DFT results

We ran r2SCAN+rVV10 on a shorted capacitor of polar (Pca21) HfO2 (001) between Ta-ended TaN(111) electrodes (8 cation planes thick, rock-salt TaN strained to fit the film, abrupt single-domain model, polarization counted from cubic fluorite, at the interface that the polarization points away from) (remark: not checked against measurements; an electrode reconstructed) and found that its O(film)–Ta(electrode) contacts per unit interface area is 22.9 per nm², its shortest distance from a film oxygen atom to an electrode tantalum atom is 2.11 Å, its avg. contact length, film O to electrode Ta is 2.20 Å, its Hf(film)–N(electrode) contacts per unit interface area is 2.5 per nm², its shortest distance from a film hafnium atom to an electrode nitrogen atom is 2.11 Å and its avg. contact length, film Hf to electrode N is 2.28 Å.